Crystal; Space group; System; Functional; Result
HfPd₃Si₅; Imm2; -; MACE-MPA-0 (machine-learned potential); volume per atom 17.3 Å³ per atom
TiGa₇; Fm3̄m; biaxially strained by +1% in the (001) plane; HSE06; theoretical E_gap 0.00 eV